[PBEsol] hcp Ag (P6₃/mmc, no. 194), at 1.5 gigapascals: lowest optical phonon at the zone centre (negative if imaginary) = 70.65 cm⁻¹, resistivity from phonons at 300 K (in the basal plane) = 1.872 μΩ cm, resistivity from phonons at 300 K (along c) = 1.831 μΩ cm, electron-phonon coupling constant λ = 0.136, electrons' mean free path at 300 K = 46.57 nm [expt.: Ag (Fm-3m) at ambient pressure: resistivity = 1.6 μΩ cm (bulk), electron–phonon coupling constant = 0.1 (point-contact (transport-like) lambda, free-electron model, point-contact spectroscopy); Ag (fcc, Fm-3m) at ambient pressure: resistivity = 1.6 μΩ cm (293 K)]
[PBE] Ir₃Cu (P6̄m2, no. 187): density of states within about 0.2 eV of the Fermi level = 1.137 states/eV per atom, mean Fermi velocity = 3.861 10⁵ m/s